Within r2SCAN+rVV10, an inhibitor layer of bis(dimethylamino)dimethylsilane (bound by SiMe2(NMe2)2 → SiC6H17N2* + ½ H2) on bare Cu(111) (1.48 nm² cell, 0.7 molecules per nm²) (remark: this layer may not form) is found to have a fraction of the surface covered by the molecules' van der Waals spheres of 0.35, a diameter of the widest opening of 6.8 Å and a mean height of the molecules' top atoms above the surface of 5.5 Å. Within DFT (PBEsol), V on Ti's site in TiSi2 (Fddd) (with a the shortest axis and c the longest) (remark: not checked against measurements) is found to have a formation energy relative to that of V's most stable site (extreme Ti-rich limit, where a native defect costs no energy) of 0.00 eV, a formation energy relative to that of V's most stable site (extreme Si-rich limit, where a native defect costs no energy) of 0.00 eV and a formation energy relative to that of V's most stable site (chemical potentials midway between their two extremes) of 0.00 eV. Within LC-ωPBE-D3(BJ)/SMD//B3LYP-D4, H₃PO₄-induced Si-Cl cleavage in Si(SiH₃)₃-Cl (halogen-etched Si cluster model, aqueous) (extra explicit waters: 3, etchant: 1 M, mechanism: associative) (remark: this method missed its lab check) is found to have a Gibbs energy of the reactant complex relative to the separated reactants (25 °C) of 26.0 kJ/mol, a Gibbs energy of the first transition state relative to the separated reactants (Si-O forms, 25 °C) of 29.3 kJ/mol, a Gibbs energy of the intermediate relative to the separated reactants (adduct, 25 °C) of 20.2 kJ/mol and a Gibbs energy of the product complex relative to the separated reactants (25 °C) of 18.3 kJ/mol. A Si atom (bonded to 4 O at 1.60 to 1.64 Å; 2.1 Å into the amorphous SiO2 from the SiO2/HfO2 interface nearest the channel's lower face) in a stack of HfO2/SiO2 on Si(001) (model 2) was studied in PBEsol ΔSCF on HSE06 geometries (remark: atoms' shifts narrowly missed their lab check; one small model of the interface; the frozen core made Si's shifts 12% too large in test molecules; includes this model's interface dipole), where its core-level Si 2p binding-energy shift (relative to the mean line inside the Si) equals 2.92 eV, its initial-state part of the Si 2p shift (relative to the mean line inside the Si) equals 0.82 eV and its final-state (screening) part of the Si 2p shift (relative to the mean line inside the Si) equals 2.10 eV. Within rev-vdW-DF2, Al(CH₃)BrCl* → Al(CH₃)Br* + Cl* on Al/Sc-terminated Al₃Sc(111) is found to have a Al-Cl distance in the transition state (breaking bond) of 2.85 Å, a magnitude of the transition state's imaginary frequency (rigid slab) of 29 cm-1, a net Bader charge on the adsorbate in the transition state of -1.06 e and a zero-point correction to the forward barrier of -0.01 eV. Within DFT (r2SCAN), the (111) coherent twin boundary with a cation twin plane in lead selenide (PbSe) (Fm3̄m) is found to have an expansion normal to the fault of 0.155 Å. gaseous EtCOOH (name: propionic acid) was studied in ωB97X-D3(BJ), where its C-H bond length equals 1.092 Å, its shortest C-C bond length equals 1.508 Å, its longest C-C bond length equals 1.521 Å, its shortest C-O bond length equals 1.203 Å, its longest C-O bond length equals 1.353 Å and its O-H bond length equals 0.968 Å. Within ωB97M-V//ωB97X-D3(BJ), the gas-phase dissociation c-C5HF7 → C5HF6 (SMILES F[C]1C(F)=CC(F)(F)C1(F)F) + F (parent molecule: 1,3,3,4,4,5,5-heptafluorocyclopentene) (remark: not checked against measurements) is found to have a bond dissociation energy at 0 K of 4.50 eV. Within CCSD(T)//PBE0-D3(BJ), the gas-phase reaction HfMe4 → HfMe3 + Me (remark: not checked against measurements) is found to have a bond dissociation enthalpy at 298 K of 338.5 kJ/mol. The removal of one surface atom as ZnF2(g) on rearranged form of amorphous InGaZnO4 with OH, after replacing 6.9 OH per nm² by F (1.16 nm² cell) was studied in RPBE//r2SCAN+rVV10 (remark: not checked against measurements; an upper bound; one patch of a glass that a learned potential made), where its removal energy (at the easiest site found, with any ligands taken from the surface) equals 2.33 eV. Within rev-vdW-DF2//r2SCAN+rVV10, the reaction Ru(CO)3(tmm·H)* + H2 → Ru(CO)2(tmm·H)(H2)* + CO on methylated amorphous SiO2 (a model of SiOCH), with 2.8 Si-CH3 and 1.4 OH per nm², carrying the product of O-H* + Ru(tmm)(CO)3 → O-Ru(CO)3(tmm·H)* (slab cell with a surface area of 1.45 nm²) (remark: not checked against measurements; a lower path may exist; one patch of a glass that a learned potential made; the precursor's own reaction is doubtful; the slab may have a lower form) is found to have an activation barrier (from the adsorbed state) of 1.62 eV and a transition-state energy (relative to the separated reactants) of 1.56 eV. The band of the N-H stretch of NH bonded to C and Ru (one mode per cell) at the reacting site after the step aniline → NHPh* + H* (aniline dissociates at a bond to H) on Ru(0001) with no preadsorbed species (A_cell = 1.0 nm²) was studied in rev-vdW-DF2 (remark: the product may have lower forms), where its mean length of the stretching bonds equals 1.031 Å. Within rev-vdW-DF2, outward diffusion of O at the Al-terminated Al3Ta(110) surface (the most weakly bound atom of an adsorbed layer of 10.0 O atoms/nm² (7 per cell), with the others left on the surface, from its most stable site 2.15 to 5 Å deep to that up to 2.15 Å deep) (remark: not checked against measurements) is found to have an overall barrier (without zero-point energy) of 0.19 eV, a zero-point correction to the barrier of 0 eV and a rate prefactor (300 °C) of 4.4e+12 s⁻¹. the gas-phase dissociative electron attachment e⁻ + GeMeF → GeMe⁻ + F was studied in PBE0-D3(BJ)//ωB97X-D3(BJ) (remark: not checked against measurements), where its thermochemical threshold energy at 0 K equals 4.46 eV. Within r2SCAN+rVV10, BCl₃/fluorinated α-Al₂O₃(0001) (15.3 bridging F nm⁻²) (intact molecule, surface coverage 0.73 nm^-2) (remark: not checked against measurements) is found to have an adsorption energy (negative if bound) of -0.31 eV. Within r2SCAN+rVV10, the band of the antisymmetric N-H stretch of NH2 bonded to Si (one mode per cell) at the reacting site after the step N-H* + MoF6 → N-MoF5* + HF on β-Si₃N₄(0001) surface terminated with 6.0 NH₂ and 6.0 NH per nm² (A_cell = 1.5 nm²) (remark: such values missed their lab check in r2SCAN+rVV10; the product may have lower forms) is found to have a harmonic wavenumber of 3591 cm-1, an anharmonic wavenumber (Morse estimate) of 3434 cm-1 and a harmonic wavenumber with D in place of H of 2645 cm-1. Within hybrid DFT (HSE06), Ti interstitial impurity inside a free-standing trigonal-prismatic (2H) WS₂ monolayer (remark: the same atoms are lower as another defect; such sites, shapes and spins missed their lab check) is found to have a net spin moment (charge -1) of 1 μB, a distance from the Ti atom to its nearest neighbour, S (charge -1) of 2.27 Å, a Bader charge of the Ti atom (charge -1) of 1.48 e, a net spin moment (charge -2) of 0.0 μB, a distance from the Ti atom to its nearest neighbour, W (charge -2) of 2.25 Å and a Bader charge of the Ti atom (charge -2) of 1.42 e. Within DFT (r2SCAN), cleavage through a sheet of Bi on Al sites in the (111) plane of Al (Fm-3m) (3.63 Bi per nm² or 1 per 4 primitive cells of the plane, neutral cell, cut between atomic planes 2.30 Å apart) (remark: the guests' form in the crystal is probably only metastable) is found to have a traction (at a rigid opening of 0.25 Å) of 6.47 GPa, a traction (at a rigid opening of 0.45 Å) of 7.98 GPa, a traction (at a rigid opening of 0.65 Å) of 7.60 GPa, a traction (at a rigid opening of 0.9 Å) of 6.50 GPa, a traction (at a rigid opening of 1.4 Å) of 4.25 GPa and a traction (at a rigid opening of 2.2 Å) of 2.02 GPa. Within LAK on r2SCAN geometries, a Ga atom (neighbours O at 1.90, 1.90, 1.97, 1.99 and 2.02 Å; nearest metal Ga at 2.88 Å; 5.86 Å from the defect) at an O vacancy holding one H (charge 0; as H on metal; the missing O was bonded to 3 Ga; nearest metals Ga at 1.7 Å, Ga at 1.9 Å, Ga at 2.2 Å, In at 3.1 Å and Ga at 3.4 Å) in amorphous oxide of In and Ga in the atomic ratio 1:5 (remark: not checked against measurements; a learned potential made the glass; the isotropic part lacks core polarization; this form is never the stable one in HSE06) is found to have an isotropic ⁶⁹Ga hyperfine coupling of 158 MHz, a principal ⁶⁹Ga hyperfine value (smallest in size) of 152 MHz, a principal ⁶⁹Ga hyperfine value (middle in size) of 152 MHz and a principal ⁶⁹Ga hyperfine value (largest in size) of 168 MHz. A substitutional Ti impurity at the Hf site neighboring a native O interstitial in m-HfO₂ (charge +2, C1 symmetry, local vibrational mode: the only one) was studied in DFT (r2SCAN) (remark: its lab check passed, but had no case like this; may lie within the host's longitudinal optical band), where its isotope shift of the harmonic wavenumber (¹⁸O in place of ¹⁶O at the defect's O) equals -22.5 cm-1. SiFI3 adsorbed on Si-terminated IrSi(011) (axes b < a < c) was studied in rev-vdW-DF2 (remark: this method missed its lab check on binding energies; some starts fell apart, so it may be short-lived), where its harmonic free energy of adsorption at 10 Pa (200 °C) equals 0.51 eV, its harmonic free energy of adsorption at 10 Pa (300 °C) equals 0.77 eV and its harmonic free energy of adsorption at 10 Pa (400 °C) equals 1.04 eV. Within rev-vdW-DF2, the reaction Mo(CH3C(O)CHC(CH2)O)* → Mo* + CH3C(O)CHC(CH2)O* on Mo(321) (remark: this method missed its lab check) is found to have an activation barrier from the adsorbed reactant of 0.84 eV. O vacancy near the amorphous Al₂O₃/amorphous InGa₃Zn₂O₈ interface (4-coordinated site (all Al) in amorphous Al₂O₃, 3.2 Å away from interface 1) was studied in DFT (r2SCAN) (remark: one site in one model; a lower structure may be missing; the same calculation in HSE06 missed its lab check), where its effective correlation energy U (charge +1) equals -0.26 eV. Within harmonic transition-state theory on rev-vdW-DF2, CCHCCHCO(a) → CHCCHC(a) + CO(a) on the cobalt (0001) surface (remark: this method missed its lab check on barriers) is found to have a log10 of the forward rate constant in s⁻¹ (200 °C) of 7.8, a log10 of the forward rate constant in s⁻¹ (300 °C) of 8.8, a log10 of the forward rate constant in s⁻¹ (400 °C) of 9.6 and a log10 of the backward rate constant in s⁻¹ (300 °C, per site at unit coverages) of 1.5.